Q: What does r²SCAN on r²SCAN+rVV10 geometries give for one N2 molecule in organosilicate glass (SiCOH) in porous form (methyl:Si = 2:3, cell formula Si27C18O45H54) (site of lowest insertion energy in one supercell, nearest atom of the unperturbed glass 3.17 Å from its center, tightest contact N–H 2.91 Å) (remark: not checked against measurements; the glass is a bond-switching model)?
A: The E_sol (vs. free gas, < 0 if bound) is -0.09 eV.

Q: What does r²SCAN+rVV10 give for one He atom in amorphous SiN:H containing 20 at.% hydrogen (modeled as Si44N62H26) (site of lowest insertion energy in one supercell, nearest atom of the unperturbed glass 2.11 Å from its center, tightest contact He–H 2.13 Å) (remark: not checked against measurements; the glass is a bond-switching model)?
A: The E_sol (vs. free gas, < 0 if bound) is 0.05 eV and the change in zero-point energy on dissolution is 0.03 eV.

Task: estimate the DD-PBE0 on r²SCAN geometries result for amorphous Si3N4 with one added Bi atom (q = +1 e, Fermi level in mid-gap, arithmetic mean over the global-minimum sites of the cells) (remark: not checked against measurements; a learned potential made the glass; the guest binds to a flaw of the glass in some cells).
Answer: solution energy relative to a free Bi atom 1.30 eV

Q: What does r²SCAN on r²SCAN+rVV10 geometries give for one CO molecule in amorphous Si28B6P4O75 (BPSG, 3 B : 2 P : 14 Si) (energetically preferred site in one glass model, centered 2.84 Å from the nearest atom of the unperturbed network, closest approach O–O at 2.89 Å) (remark: not checked against measurements; the glass is a bond-switching model)?
A: The E_sol (vs. free gas, < 0 if bound) is -0.04 eV.

Task: estimate the HSE06 on r²SCAN geometries result for Li interstitial in hydrogenated amorphous silicon carbonitride (a-SiCN:H, 21 at.% H) (q = +1 e, Fermi level in mid-gap, arithmetic mean over the global-minimum sites of the cells) (remark: not checked against measurements; the glass is a bond-switching model; the guest binds to a flaw of the glass in some cells; the glass settled further in some cells).
Answer: solution energy relative to a free Li atom -2.83 eV

Q: What does HSE06 on r²SCAN geometries give for an extra zinc atom in CH2-bridged organosilicate glass (SiCOH) with a CH2 bridge fraction of 0.25 (q = +2 e, Fermi level in mid-gap, arithmetic mean over the global-minimum sites of the cells) (remark: not checked against measurements; the glass is a bond-switching model)?
A: The solution energy relative to a free Zn atom is 2.51 eV.

Task: estimate the PBEsol on r²SCAN geometries result for amorphous Ti42C17N41 with one added Ga atom (largest-void insertion with ionic relaxation, mean of the per-site values) (remark: not checked against measurements; a learned potential made the glass).
Answer: formation energy in the Ga-rich limit (bulk Ga reference) 0.41 eV

Task: estimate the PBEsol on rescaled r²SCAN geometries result for the bound F–vacancy pair, with the vacancy on the Al site, in Al2Cu (I4/mcm) (F adjacent to 2 Al, relative to the vacancy-free host and F2 gas, pure Al as reservoir for the removed Al) (remark: not checked against measurements).
Answer: E_sol (no ZPE) -1.98 eV and ZPE-corrected solution energy (ZPE from r2SCAN) -1.96 eV